{"compound": "Si(100)-(2×1), with one H on each dimer atom, carrying the product of Si-H* + MoCp2H2 → Si-MoH2(C5H5)* + CpH", "system": "H2 adsorbed, A = 1.18 nm² per cell", "method": "r²SCAN+rVV10", "remark": "the precursor's own reaction is doubtful", "change in surface dipole moment per simulation cell upon adsorption (positive when its positive end faces outward) [e Å]": -0.01, "ΔE_ZPE of adsorption [eV]": 0.03, "adsorption entropy ΔS_ads at 250 °C and 1 bar, harmonic approximation [J/(mol K)]": -42}
{"compound": "0.50 ML O/W(110) in the (2×1) phase (3-fold hollow sites)", "system": "HfCl4 adsorbed on a full inhibitor layer of aniline (bound by aniline → C6H6N* + ½ H2; 3.5 per nm²), less one molecule per cell,, A = 1.70 nm² per cell", "method": "rev-vdW-DF2//r²SCAN+rVV10", "remark": "not checked against measurements; the inhibitors move aside, over an unknown barrier", "energy change on adsorption of the intact molecule (negative if bound) [eV]": -0.62}
{"compound": "aminated monoclinic HfO₂(001) surface with 3.8 NH₂ and 3.8 OH groups per nm² (all in bridging sites)", "system": "reaction Hf(NMe2)4 → HfC8H24N4(H)* (in which the surface's O-H bond parts, with what it took from the surface in brackets; Hf(NMe2)4 = tetrakis(dimethylamido)hafnium), A = 1.06 nm² per cell", "method": "optB88-vdW//r²SCAN+rVV10", "remark": "not checked against measurements; the slab has a lower form", "energy of the adsorbed products relative to the separated reactants, with surface annealing [eV]": -2.02}
{"compound": "bare (111) face of copper", "system": "reaction [C6H6N]* + RuCpEt(CO)2 → Et* + [C6H6N]Ru(C5H5)(CO)2 (RuCpEt(CO)2 = dicarbonyl(cyclopentadienyl)(ethyl)ruthenium) at a full inhibitor layer of aniline (bound by aniline → C6H6N* + ½ H2; 5.4 per nm²), A = 1.48 nm² per cell", "method": "rev-vdW-DF2//r²SCAN+rVV10", "remark": "not checked against measurements; a surface atom is drawn up, over an unknown barrier; an inhibitor lifts off the surface, over an unknown barrier; from a constrained structure, not a true saddle", "energy of the transition state with respect to the separated reactants [eV]": 2.86, "reaction barrier from the adsorbed state [eV]": 3.29}
{"compound": "wurtzite CoO(0001) with 5.7 bridging OH per nm² (a model of cobalt's native oxide)", "system": "reaction O-H* + Ru(PhEt)(Et-chd) → O-Ru(PhEt)(Et-chd·H)* (Ru(PhEt)(Et-chd) = (1-ethyl-1,4-cyclohexadiene)(ethylbenzene)ruthenium), 1.40 nm² cell", "method": "r²SCAN+rVV10", "remark": "this method missed its lab check on barriers; a lower path may exist; crowded by its periodic images", "reaction barrier from the adsorbed state [eV]": 1.45, "energy of the transition state with respect to the separated reactants [eV]": 0.38}
{"compound": "disordered RuO2 layer on Ru(0001), with 3.8 OH per nm² (a model of ruthenium's native oxide)", "system": "bis(ethylcyclopentadienyl)ruthenium adsorbed, 1.57 nm² cell", "method": "r²SCAN+rVV10", "remark": "one patch of a glass that a learned potential made", "change in surface dipole moment per simulation cell upon adsorption (positive when its positive end faces outward) [e Å]": 0.61, "work function change upon adsorption [eV]": -0.69, "ΔE_ZPE of adsorption [eV]": 0.02, "adsorption entropy ΔS_ads at 250 °C and 1 bar, harmonic approximation [J/(mol K)]": -181}
{"compound": "pristine TiN(100)", "system": "reaction C4H12NSi* → CH3* + C3H9NSi* at a full inhibitor layer of bis(dimethylamino)dimethylsilane (bound by SiMe2(NMe2)2 → SiC4H12N* + C2H6N*; 1.1 per nm²), A = 1.78 nm² per cell", "method": "transition-state theory on r²SCAN+rVV10", "remark": "this method missed its lab check on layers' densities and losses; faster ways of decomposing weren't searched; the product can fall back, so it assumes a further step that takes 1 s; the products may lie far above their lowest places; with estimated vibrations", "log₁₀ of the net reaction rate per surface site (s⁻¹) at 150 °C, side reactions ignored": -16.8, "log₁₀ of the net reaction rate per surface site (s⁻¹) at 250 °C, side reactions ignored": -13.7, "log₁₀ of the net reaction rate per surface site (s⁻¹) at 350 °C, side reactions ignored": -11.6, "log₁₀ of the net reaction rate per surface site (s⁻¹) at 450 °C, side reactions ignored": -10.1}
{"compound": "bare tetragonal W₂N(001), β-Mo₂N-type", "system": "reaction Ru(EtCp)2 → C14H17Ru* + H* (by C-H scission, on the surface's metal atoms; Ru(EtCp)2 = bis(ethylcyclopentadienyl)ruthenium), A = 1.46 nm² per cell", "method": "optB88-vdW//r²SCAN+rVV10", "remark": "r2SCAN+rVV10 missed its lab check on barriers; crowded by its periodic images; its electronic state is in doubt; the adsorbed molecule has a nearly broken bond; the slab has a lower form", "reaction barrier from the adsorbed state [eV]": 0.21}